Simulation summary

1. F-43m CdS(100) on Fd-3m ZnGa2O4(100), fit 2: r2SCAN+rVV10 with HSE06 band edges valence offset (film less substrate) 2.25 eV, conduction offset (film less substrate) -0.0615 eV
2. Sc2AlO (space group P63/mmc), partner: Mg(0001), face: (0 0 1): r2SCAN work of adhesion to Mg(0001) by r2SCAN 2.41 J/m², wetting ratio with Mg(0001) by r2SCAN 1.97